At the HSE06 level, Bi2Al4O9 [Pbam] (remark: doubtful: it includes the strain energy of another functional's geometry) shows a ΔH_f of -2.55 eV per atom.

At the r²SCAN level, a Nb8Ni(110) slab [I4/mmm] (6.8-Å-thick slab) shows a density of states within about 0.2 eV of the Fermi energy of 1.159 states/eV per atom.

According to r2SCAN+SOC, EuOBr [P4/nmm] has a net spin moment of 1.99 μB/atom.

According to PBEsol, a neutral interstitial hydrogen atom in La3MoO6 [R-3] (relative to the pure elements, supercell of 40 atoms) (remark: not the ground state; doubtful: two programs disagree under PBEsol) has a formation energy E_f of -0.10 eV.

At the HSE06 level, P substituting for C (next to 3 Hf, 1 Nb and 2 Ta) in Hf3Ta4NbC8 [P2/m] (1 in 16) shows a density of states within about 0.4 eV of the Fermi energy of 0.240 states/eV per atom.

According to PBEsol, a neutral native boron interstitial in AlB2-type B2Hf (24-atom cell, Hf-rich growth conditions) has a formation energy E_f of 8.55 eV.

According to BEEF-vdW, Co3Ti2Y [P4/mmm] (remark: doubtful: it includes the strain energy of another functional's geometry) has a ΔH_f of -0.28 eV per atom.

According to HSE06, a Cs2F4O2Os(010) slab [C2/m] (9.5-Å-thick slab) has a calculated direct gap E_g,dir of 2.690 eV.

At the HSE06 level, an As2Pd4Sc(001) slab [P4_2/mnm] (4.0-Å-thick slab) shows a WF of 4.85 eV.

At the HSE06 level, B6C3LaPu2 [R-3m] (remark: not the ground state) shows a calculated VBM–CBM gap of 0.00 eV.

According to r²SCAN, a neutral Nb-on-Hf antisite in HfNbN2 [Pbcm] (32-atom cell) has a density of states within about 0.4 eV of the Fermi energy of 0.301 states/eV per atom.

According to PET-OMat-S (machine-learned potential), the (110) surface of Hf2MnIr [P4/mmm] (4.5 Å film) has a surface energy of 1.83 J/m^2.

According to LDA, BiBr2CdCl4Rb [C2] has a calculated VBM–CBM gap of 3.55 eV.

According to TASK, a neutral Sr interstitial in Sr4Zn2AlSi5 [P-6m2] (36-atom cell) has a density of states within about 0.4 eV of the Fermi energy of 0.281 states/eV per atom.

According to r²SCAN, neutral copper on the palladium site in CuPdV3 [I4mm] (25 atoms/cell) has an average outward displacement of the defect's nearest neighbors of -0.026 Å and a displacement d_max of the most displaced host atom of 0.087 Å.

According to LDA, a MgO6Zn5(100) slab [C2/m] (12.8-Å-thick slab) (remark: doubtful: it includes the strain energy of another functional's geometry) has a surface energy of 1.00 J/m^2.